We ran HSE06 on ZrNbN$_3$ (space group #62) and found that its calculated direct gap E$_g$^dir is 0.48 eV, its calculated energy gap including spin-orbit interaction is 0.49 eV, its density is 7.08 g/cm³ and its ΔE vs. competing phases is 68 meV/atom.